Computed values

CaZr(BO3)2 (calcium zirconium borate) in R-3, at 300 kelvin / r2SCAN / lattice thermal conductivity (a): 7.9 W/(m K) / lattice thermal conductivity (b): 7.9 W/(m K) / lattice thermal conductivity (c): 5.1 W/(m K)
CsGa3(SeO3)2F6 in P63mc, at 600 kelvin / r2SCAN / cubic forces at classical thermal displacements percent of harmonic: 22 / four phonon percent of heat carrying phonons scattering: 22 / tunnelling percent of conductivity: 33
tetragonal TlInTe2 in I4/mcm, at 300 K / r²SCAN+rVV10 / frequency below which heat is carried in 100 nm grains (50%): 46 cm-1 / frequency below which heat is carried in 100 nm grains (90%): 160 cm-1
Ga2SiTe in I-42d, at 300 kelvin / r²SCAN+rVV10 / lattice thermal conductivity (a): 13 W/(m K) / lattice thermal conductivity (b): 13 W/(m K) / lattice thermal conductivity (c): 11 W/(m K)